Computed values

At the a collision-limit estimate on ωB97M-V//PBE0-D3(BJ) level, the gas-phase reaction GeMe3(NCO) → GeMe3 + NCO (remark: not checked against measurements) shows a log10 of the upper limit to the high-pressure-limit rate constant (s⁻¹) at 200 °C of -30.4, a log10 of the upper limit to the high-pressure-limit rate constant (s⁻¹) at 300 °C of -21.9 and a log10 of the upper limit to the high-pressure-limit rate constant (s⁻¹) at 400 °C of -16.0.
At the a collision-limit estimate on ωB97M-V//PBE0-D3(BJ) level, the gas-phase reaction [IrCl(cod)]2 → 2 IrCl(cod) (cod: 1,5-cyclooctadiene) (remark: not checked against measurements) shows a log10 of the upper limit to the high-pressure-limit rate constant (s⁻¹) at 200 °C of -6.7, a log10 of the upper limit to the high-pressure-limit rate constant (s⁻¹) at 300 °C of -1.9 and a log10 of the upper limit to the high-pressure-limit rate constant (s⁻¹) at 400 °C of 1.5.
According to a collision-limit estimate on PBE0-D3(BJ), the gas-phase reaction W(CO)5(PMe3) → W(CO)4(PMe3) + CO (remark: not checked against measurements) has a log10 of the upper limit to the high-pressure-limit rate constant (s⁻¹) at 200 °C of -4.7, a log10 of the upper limit to the high-pressure-limit rate constant (s⁻¹) at 300 °C of -0.7 and a log10 of the upper limit to the high-pressure-limit rate constant (s⁻¹) at 400 °C of 2.1.
At the a collision-limit estimate on r2SCAN-D4//PBE0-D3(BJ) level, the gas-phase reaction GaBr3(NH2Me) → GaBr3 + MeNH2 (remark: not checked against measurements) shows a log10 of the upper limit to the high-pressure-limit rate constant (s⁻¹) at 200 °C of 2.8, a log10 of the upper limit to the high-pressure-limit rate constant (s⁻¹) at 300 °C of 5.5 and a log10 of the upper limit to the high-pressure-limit rate constant (s⁻¹) at 400 °C of 7.4.
According to a collision-limit estimate on ωB97M(2)//PBE0-D3(BJ), the gas-phase reaction WF4Cl2 → WF4Cl + Cl (remark: not checked against measurements) has a log10 of the upper limit to the high-pressure-limit rate constant (s⁻¹) at 200 °C of -13.4, a log10 of the upper limit to the high-pressure-limit rate constant (s⁻¹) at 300 °C of -7.9 and a log10 of the upper limit to the high-pressure-limit rate constant (s⁻¹) at 400 °C of -4.1.
According to a collision-limit estimate on ωB97M-V//PBE0-D3(BJ), the gas-phase reaction IrCl(PF3)2 → Ir(PF3)2 + Cl (remark: not checked against measurements) has a log10 of the upper limit to the high-pressure-limit rate constant (s⁻¹) at 200 °C of -29.4, a log10 of the upper limit to the high-pressure-limit rate constant (s⁻¹) at 300 °C of -21.1 and a log10 of the upper limit to the high-pressure-limit rate constant (s⁻¹) at 400 °C of -15.3.
At the a collision-limit estimate on PBE0-D3(BJ) level, the gas-phase reaction Zn(tfac)2 → Zn(tfac) + tfac (tfac: trifluoroacetylacetonato) (remark: not checked against measurements) shows a log10 of the upper limit to the high-pressure-limit rate constant (s⁻¹) at 200 °C of -24.5, a log10 of the upper limit to the high-pressure-limit rate constant (s⁻¹) at 300 °C of -16.5 and a log10 of the upper limit to the high-pressure-limit rate constant (s⁻¹) at 400 °C of -10.9.
According to a collision-limit estimate on ωB97M(2)//PBE0-D3(BJ), the gas-phase reaction TeH(hmds) → TeH + hmds (hmds: bis(trimethylsilyl)amido) (remark: not checked against measurements; spin-orbit coupling is treated only roughly) has a log10 of the upper limit to the high-pressure-limit rate constant (s⁻¹) at 200 °C of -7.6, a log10 of the upper limit to the high-pressure-limit rate constant (s⁻¹) at 300 °C of -3.0 and a log10 of the upper limit to the high-pressure-limit rate constant (s⁻¹) at 400 °C of 0.1.